## Y3CoZn2 (P4/mmm)
r²SCAN+rVV10 results
remark: doubtful
density of electronic states g(E) within roughly 0.2 eV on either side of the Fermi level: 0.635 states/eV per atom

## ULiO3 (R-3c)
HSE06 results
calculated energy gap: 3.43 eV

## MoPt3S8 (C2/m)
rev-vdW-DF2 results
average volume per atom: 18.5 A^3/atom

## ordered InAs0.4Sb0.6 (Imm2)
CAM-B3LYP results
calculated lowest direct bandgap: 2.086 eV
lab value: InAs0.4Sb0.6 (alloy, F-43m): optical gap 0.1 eV (298 K, approximate composition of gap minimum; may be raised by Moss-Burstein shift, optical absorption)

## Ga2AlPAs2 (Imm2)
PBEsol results
calculated lowest direct bandgap: 1.266 eV

## Al2PtEu (R-3m)
HSE12s results
calculated energy gap: 0.00 eV

## C14 Co2Ta, +4.5% uniaxial strain along [11-20]
MN15-L results
density of electronic states g(E) within roughly 0.4 eV on either side of the Fermi level: 1.377 states/eV per atom

## Sn4CuPd5 (P4/mmm)
PET-OMat-S (machine-learned potential) results
lowest zone-centre optic mode frequency (negative when imaginary): 24.13 cm⁻¹